Calculated properties

formula, symmetry, system, theory, remark, result
WRu₂Co, #166, -, DFT-PBEsol, -, density of states within about 0.2 eV of the Fermi energy 1.163 states/eV per atom; mean magnitude of the group velocity on the Fermi surface 3.775 10⁵ m/s; degree of spin polarisation around E_F -26.57 %; highest spin moment of any atom 1.681 μB
tungsten(IV) oxydichloride, #12, at 6 gigapascals, OFR2, -, density of states within about 0.2 eV of the Fermi energy 0.232 states/eV per atom
ordered TiSe₂.₅S₀.₅, #6, -, GAM, -, density of states within about 0.2 eV of the Fermi energy 0.111 states/eV per atom
V₂TiSi₂C₅, #156, -, DFT-PBEsol, -, density of states within about 0.2 eV of the Fermi energy 0.453 states/eV per atom
Ti₂NbSiGe₅, #5, at 2 gigapascals, r2SCAN+rVV10, -, density of states within about 0.2 eV of the Fermi energy 0.305 states/eV per atom
β-tungsten monoboride, #63, -, HSE03, -, density of states within about 0.2 eV of the Fermi energy 0.335 states/eV per atom; mean magnitude of the group velocity on the Fermi surface 7.685 10⁵ m/s
Nb₃ZnIn₂, #123, -, TM, -, density of states within about 0.2 eV of the Fermi energy 0.440 states/eV per atom
Mn₂CoGe, #216, -, DFT-HSE06, "doubtful: the run may have ended in a false, metastable or unconverged electronic or spin state", density of states within about 0.2 eV of the Fermi energy 0.170 states/eV per atom; degree of spin polarisation around E_F 62.07 %; highest spin moment of any atom 3.985 μB
PdCu, #123, at the lattice parameters of AuCu, WC, -, density of states within about 0.2 eV of the Fermi energy 0.692 states/eV per atom; mean magnitude of the group velocity on the Fermi surface 4.602 10⁵ m/s
RuFeCoGa, #216, -, r2SCAN+rVV10, -, density of states within about 0.2 eV of the Fermi energy 0.551 states/eV per atom; mean magnitude of the group velocity on the Fermi surface 3.259 10⁵ m/s; degree of spin polarisation around E_F -35.94 %; highest spin moment of any atom 3.052 μB
LaAs, Pm-3m, -, DFT-r2SCAN, -, density of states within about 0.2 eV of the Fermi energy 0.292 states/eV per atom; mean magnitude of the group velocity on the Fermi surface 4.122 10⁵ m/s
TbPtC₂, #38, -, MS-B86bl, -, density of states within about 0.2 eV of the Fermi energy 0.850 states/eV per atom; mean magnitude of the group velocity on the Fermi surface 1.254 10⁵ m/s; degree of spin polarisation around E_F -76.38 %; highest spin moment of any atom 5.683 μB
CoNb₆, #139, -, DFT-r2SCAN, -, density of states within about 0.2 eV of the Fermi energy 1.027 states/eV per atom
tricopper germanide, #221, [001]–[110] shear strain: +2.25%, MS1, -, density of states within about 0.2 eV of the Fermi energy 0.299 states/eV per atom; mean magnitude of the group velocity on the Fermi surface 10.11 10⁵ m/s; total energy per atom referenced to zero strain 1.336 meV atom⁻¹; shearing stress 1.540 GPa
Zr₄TaN₄, #87, +2% (001) biaxial strain, DFT-r2SCAN, -, density of states within about 0.2 eV of the Fermi energy 0.322 states/eV per atom; total energy per atom referenced to zero strain 17.61 meV atom⁻¹; mean in-plane stress (negative in compression) 10.47 GPa
Co₅NiCu, #107, -, DFT-HSE06, -, density of states within about 0.2 eV of the Fermi energy 0.366 states/eV per atom; degree of spin polarisation around E_F -50.00 %; highest spin moment of any atom 2.106 μB
In2CoAu3Sn3, P3m1, -, vdW-DF2, not the ground state, density of states within about 0.2 eV of the Fermi energy 0.648 states/eV per atom; degree of spin polarisation around E_F -47.41 %; highest spin moment of any atom 1.601 μB
NiPtCuAl5, P4mm, -, DFT (LDA), -, density of states within about 0.2 eV of the Fermi energy 0.346 states/eV per atom
PtCoO₂ delafossite, -, [1-100]–[0001] shear strain: +3.38%, DFT-HSE06, -, density of states within about 0.2 eV of the Fermi energy 0.063 states/eV per atom; total energy per atom referenced to zero strain 3.295 meV atom⁻¹; shearing stress 3.078 GPa
Pt5Au, P4/mmm, -, WC+SOC, -, density of states within about 0.2 eV of the Fermi energy 1.312 states/eV per atom
Ta₂W₃Sn, #65, -, SG4, -, density of states within about 0.2 eV of the Fermi energy 0.584 states/eV per atom
Ca2RuO4, I4/mmm, -, DFT (LDA), -, density of states within about 0.2 eV of the Fermi energy 0.429 states/eV per atom
KScRu₂O₆, #123, at 6 gigapascals, vdW-DF-cx, -, density of states within about 0.2 eV of the Fermi energy 0.605 states/eV per atom
Ti2Ru5, R-3m, -, DFT-PBEsol, doubtful: it relaxed to a cell whose proportions differ from the given one's by over 8%, density of states within about 0.2 eV of the Fermi energy 1.478 states/eV per atom
Hf5Cd4Al, P4/mmm, -, HISS, -, density of states within about 0.2 eV of the Fermi energy 0.668 states/eV per atom
BaAuP, #187, +1.5% strain applied along the [0001] axis, HLE17, -, density of states within about 0.2 eV of the Fermi energy 0.038 states/eV per atom
Hf₆Al₂C, #225, -, DFT-PBEsol, -, density of states within about 0.2 eV of the Fermi energy 1.268 states/eV per atom
Ni₃AgSn₂Sb, #8, "+3% equibiaxial strain in (100), other strain components zero", DFT-PBEsol, -, density of states within about 0.2 eV of the Fermi energy 0.491 states/eV per atom; total energy per atom referenced to zero strain 23.19 meV atom⁻¹; mean in-plane stress (negative in compression) 6.724 GPa
MoSi₄C₅, #160, -, GFN1-xTB (tight binding), -, density of states within about 0.2 eV of the Fermi energy 0.258 states/eV per atom
TiTaSnS₆, #8, -, DFT-HSE06, -, density of states within about 0.2 eV of the Fermi energy 0.209 states/eV per atom
Ni₃Au₂Zn₃, #115, +1.5% strain applied along the [001] axis, DFT-PBEsol, -, density of states within about 0.2 eV of the Fermi energy 0.414 states/eV per atom; total energy per atom referenced to zero strain 0.960 meV atom⁻¹; applied uniaxial stress (σ > 0 for tension) 1.530 GPa
Mg₆Rh₂Pt, #164, +2% (0001) biaxial strain, WC+SOC, -, density of states within about 0.2 eV of the Fermi energy 0.308 states/eV per atom